r²SCAN predicts that Ca8Sn2Ge in C2/m, monoclinic has a ρλ figure of merit along the worst transport axis of 71.4 ×10⁻¹⁶ Ω m² and a degree of transport spin polarisation of 26 %.
r²SCAN gives BaRh3Si2 in P6/mmm a ρλ figure of merit along the worst transport axis of 50.1 ×10⁻¹⁶ Ω m².
r²SCAN gives SrLa6In5 in Immm, orthorhombic a ρλ figure of merit along the worst transport axis of 35.8 ×10⁻¹⁶ Ω m² and a degree of transport spin polarisation of -2 %.
r²SCAN gives Ba6O3NF2 in C2/m, monoclinic a ρλ figure of merit along the worst transport axis of 42.8 ×10⁻¹⁶ Ω m².
r²SCAN gives Zr2Cu5Zn5 in Pmmm, orthorhombic a ρλ figure of merit along the worst transport axis of 21.2 ×10⁻¹⁶ Ω m².
r²SCAN predicts that ScTi2Zn6 in P6/mmm has a ρλ figure of merit along the worst transport axis of 24.7 ×10⁻¹⁶ Ω m².
r²SCAN gives SmCr4Al8 in I4/mmm, tetragonal a ρλ figure of merit along the worst transport axis of 59.7 ×10⁻¹⁶ Ω m².
r²SCAN gives CrCo2Pd6 in Fmmm, orthorhombic a ρλ figure of merit along the worst transport axis of 12.5 ×10⁻¹⁶ Ω m² and a degree of transport spin polarisation of 26 %.
r²SCAN predicts that ScRhAu2 in I4/mmm, tetragonal has a ρλ figure of merit along the worst transport axis of 30.3 ×10⁻¹⁶ Ω m².
r²SCAN gives Ba2Au6AlGe in Immm a ρλ figure of merit along the worst transport axis of 23.0 ×10⁻¹⁶ Ω m².
r²SCAN gives Rh2NbSi in P4/mmm, tetragonal a ρλ figure of merit along the worst transport axis of 17.0 ×10⁻¹⁶ Ω m².
r²SCAN gives AuIn in Cmcm a ρλ figure of merit along the worst transport axis of 12.9 ×10⁻¹⁶ Ω m².